First-principles data

compound  symmetry  system  functional  me* [m_e]
ordered Hf₀.₅Ti₀.₅O₂  Pmc2₁, no. 26  +0.75% (100) biaxial strain  PBEsol  1.58